DFT results

Zn3Mg3SSe5 in P3m1; PET-OMAD-S (machine-learned potential); E_form: -0.94 eV/atom
KF in Fm-3m, under biaxial strain of +2.4% in the (001) plane; r²SCAN; density: 2.470 g/cc; mean distance to the closest neighbouring atom: 2.636 angstrom; smallest first-neighbour distance of fluorine: 2.636 angstrom; maximum first-shell F–neighbour separation r_max: 2.722 angstrom; ε_zz (z normal to the (001) plane): -0.825 %; vs measured: unstrained KF (cubic, Fm-3m): density = 2.48 g/cm³ (298 K)
Bi4HgSnTe8, 2D slab; r²SCAN; mean distance to the closest neighbouring atom: 3.016 angstrom; geometric thickness (center to center of the outermost atoms): 11.56 angstrom; lattice constant a: 4.438 angstrom; unit cell dimension b: 7.651 angstrom; average nearest-neighbor distance at the 3-coordinate Hg site: 2.760 angstrom
Pt2Si in Fm-3m; PBEsol; B_0: 233 GPa